According to DFT-PBEsol, MgAg2Au (space group Fm-3m) has an atomic volume of 17.0 Å^3/atom.
According to TPSS, Bi<sub>2</sub>In<sub>2</sub>Pd<sub>3</sub> (space group No. 12) (at the lattice parameters of Ni<sub>3</sub>In<sub>2</sub>Bi<sub>2</sub>) has an average DOS within approximately ±0.2 eV of the Fermi level of 0.382 states/eV per atom.
According to DFT-r2SCAN, AsNbPTa (space group No. 25) (biaxially strained by -0.75% in the (001) plane) has a cell length a of 3.359 Å, a cell length b of 3.369 Å, a lattice parameter c of 11.68 Å, a density of 9.544 g/cm^3, a mean nearest-neighbour distance of 2.555 Å and a shortest As–neighbor distance in the first coordination shell of 2.588 Å.
At the PET-OMat-S (machine-learned potential) level, CHf<sub>2</sub>N<sub>4</sub>Zr<sub>3</sub> (space group No. 107) shows an enthalpy of formation of -1.66 eV per atom.
According to GFN1-xTB (tight binding), 4H-Si has a softest optical mode frequency at q = 0 (negative if unstable) of 76.19 cm-1.
At the DFT-PBE level, AlO<sub>4</sub>Ta (space group No. 115) shows an enthalpy of formation of -2.75 eV per atom.
At the DFT-PBEsol level, Sc2YGaN4 (space group Pmmm) shows an incompressibility of 198 GPa.
At the DFT-PBE level, ilmenite-type MgO<sub>3</sub>Si (biaxially strained by -1% in the (0001) plane) (remark: doubtful) shows a harmonic average of the effective mass of holes over crystal directions of 2.973 m_0.